First-principles data

- monoclinic zirconium dioxide, C interstitial, net spin moment: 0 μB for charge +4, 1 μB for charge +3, metastable defect configuration for charge +4: r2SCAN (remark: one charge is never the lowest (negative U); such energies were too low in their lab check) photon energy of vertical emission on electron capture at charge +4, if radiative 0.51 eV
- baddeleyite-type hafnia, complex formed by a Sn atom occupying a Hf lattice site and a C atom occupying an O lattice site, oxygen site having 4 hafnium neighbours, mean distance 2.20 Å, excess of spin-up over spin-down worth 2 μB at charge 0 and 1 μB at charge -1, charge 0 relaxed to a metastable form: HISS (remark: one charge is never the lowest (negative U); the host also self-traps holes; such values missed their lab check) vertical photoluminescence energy for hole capture at charge -1 2.23 eV, E_abs for hole photoemission to the valence band from q = 0 (vertical) 4.39 eV
- alpha-quartz silica (P3_221), B interstitial, net spin moment: 0 μB for charge +1, 1 μB for charge 0, metastable defect configuration for charge +1: HISS (remark: one charge is never the lowest (negative U); such values missed their lab check) photon energy of vertical emission on electron capture at charge +1, if radiative 1.86 eV, vertical photoionization energy for electron emission from charge state 0 5.20 eV, vertical photoluminescence energy for hole capture at charge 0 3.77 eV, E_abs for hole photoemission to the valence band from q = +1 (vertical) 7.11 eV
- rutile TiO2 (P42/mnm), Pd on Ti's site, net spin 0 μB at charge 0 and 1 μB at charge -1: HISS (remark: depends on the cell's size; such values missed their lab check) photon energy of vertical emission on electron capture at charge 0, if radiative 0.82 eV, vertical photoionization energy for electron emission from charge state -1 3.10 eV
- silicon-I, complex formed by a substitutional S atom and a substitutional Bi atom, net magnetization 0 μB (q = +1), 1 μB (q = 0): r2SCAN (remark: it has rearranged away from the named sites; depends on the cell's size; such energies were too low in their lab check) photon energy of vertical emission on electron capture at charge +1, if radiative 0.05 eV, vertical photoionization energy for electron emission from charge state 0 0.11 eV, vertical photoluminescence energy for hole capture at charge 0 0.66 eV, E_abs for hole photoemission to the valence band from q = +1 (vertical) 0.72 eV
- zinc-blende aluminum arsenide, O atom occupying an As lattice site, net magnetization 0 μB (q = +1), 1 μB (q = 0): DD-r²SCAN (remark: such values missed their lab check) photon energy of vertical emission on electron capture at charge +1, if radiative 0.45 eV, vertical photoionization energy for electron emission from charge state 0 1.43 eV, vertical photoluminescence energy for hole capture at charge 0 0.92 eV, E_abs for hole photoemission to the valence band from q = +1 (vertical) 1.89 eV
- sapphire (aluminum oxide), Re atom occupying an Al lattice site, net magnetization 2 μB (q = +2), 3 μB (q = +1): HSE06 (remark: such energies were too low in their lab check) photon energy of vertical emission on electron capture at charge +2, if radiative 4.95 eV, vertical photoionization energy for electron emission from charge state +1 7.23 eV, vertical photoluminescence energy for hole capture at charge +1 0.88 eV, E_abs for hole photoemission to the valence band from q = +2 (vertical) 3.17 eV
- 3C-silicon carbide (F-43m), F atom occupying a C lattice site, net magnetization 1 μB (q = +2), 0 μB (q = +1): HISS (remark: such values missed their lab check) photon energy of vertical emission on electron capture at charge +2, if radiative 0.61 eV, vertical photoionization energy for electron emission from charge state +1 2.41 eV, vertical photoluminescence energy for hole capture at charge +1 0.34 eV, E_abs for hole photoemission to the valence band from q = +2 (vertical) 2.15 eV
- zinc-blende boron nitride, Mn atom occupying a B lattice site, net magnetization 2 μB (q = +2), 1 μB (q = +1): HISS (remark: such values missed their lab check) photon energy of vertical emission on electron capture at charge +2, if radiative 5.86 eV, vertical photoionization energy for electron emission from charge state +1 6.61 eV, E_abs for hole photoemission to the valence band from q = +2 (vertical) 0.79 eV
- monoclinic gallium(III) oxide, complex formed by the O vacancy and an Al atom occupying a Ga lattice site, O site with 3 Ga neighbours at a mean 1.91 Å and Ga site with 6 O neighbours at a mean 2.00 Å, magnetic moment 1 μ_B at q = +1 and 0 μ_B at q = 0, metastable configuration at q = 0: DD-r²SCAN (remark: one charge is never the lowest (negative U); the pair isn't bound at some charges; such values missed their lab check) photon energy of vertical emission on electron capture at charge +1, if radiative 0.52 eV, vertical photoionization energy for electron emission from charge state 0 3.95 eV
- hexagonal gallium nitride, complex formed by a Sc atom occupying a Ga lattice site and a Li atom occupying a Ga lattice site, net magnetization 3 μB (q = +1), 2 μB (q = 0): DD-r²SCAN (remark: the same atoms are lower as another defect; the spin is unsure; such values missed their lab check) photon energy of vertical emission on electron capture at charge +1, if radiative 2.66 eV, E_abs for hole photoemission to the valence band from q = +1 (vertical) 1.03 eV
- diamond (carbon), complex formed by the vacancy and a substitutional Al atom, net magnetization 0 μB (q = +1), 1 μB (q = 0): r2SCAN (remark: such energies were too low in their lab check) photon energy of vertical emission on electron capture at charge +1, if radiative 3.99 eV, vertical photoionization energy for electron emission from charge state 0 4.08 eV, vertical photoluminescence energy for hole capture at charge 0 0.28 eV, E_abs for hole photoemission to the valence band from q = +1 (vertical) 0.36 eV
- hexagonal La2O3 (P-3m1), C on O's site, net spin 2 μB at charge 0 and 1 μB at charge -1: HISS (remark: such values missed their lab check) photon energy of vertical emission on electron capture at charge 0, if radiative 1.41 eV, vertical photoionization energy for electron emission from charge state -1 2.97 eV
- ordered Hf0.5Zr0.5O2 (Pc), complex formed by a H interstitial and a Sc atom occupying a Hf lattice site, net magnetization 1 μB (q = -1), 0 μB (q = -2): HISS (remark: one charge is never the lowest (negative U); the host also self-traps holes; such values missed their lab check) vertical photoluminescence energy for hole capture at charge -2 1.15 eV
- 3C-gallium phosphide, Ni atom occupying a Ga lattice site, net magnetization 3 μB (q = 0), 2 μB (q = -1): HISS (remark: such values missed their lab check) photon energy of vertical emission on electron capture at charge 0, if radiative 2.14 eV, vertical photoionization energy for electron emission from charge state -1 2.47 eV, vertical photoluminescence energy for hole capture at charge -1 0.07 eV, E_abs for hole photoemission to the valence band from q = 0 (vertical) 0.40 eV
- β-silicon nitride (P6_3/m), complex formed by the N vacancy and a C atom occupying a Si lattice site, nitrogen site having 3 silicon neighbours, mean distance 1.73 Å, excess of spin-up over spin-down worth 1 μB at charge 0 and 0 μB at charge -1, charge -1 relaxed to a metastable form: r2SCAN (remark: such energies were too low in their lab check) photon energy of vertical emission on electron capture at charge 0, if radiative 0.43 eV, vertical photoionization energy for electron emission from charge state -1 3.26 eV, vertical photoluminescence energy for hole capture at charge -1 1.73 eV, E_abs for hole photoemission to the valence band from q = 0 (vertical) 4.56 eV
- rhombohedral LAO (R-3c), Cr atom occupying an Al lattice site, net magnetization 2 μB (q = +1), 3 μB (q = 0): HSE06 (remark: such energies were too low in their lab check) photon energy of vertical emission on electron capture at charge +1, if radiative 3.04 eV, vertical photoionization energy for electron emission from charge state 0 4.98 eV, vertical photoluminescence energy for hole capture at charge 0 0.48 eV, E_abs for hole photoemission to the valence band from q = +1 (vertical) 2.43 eV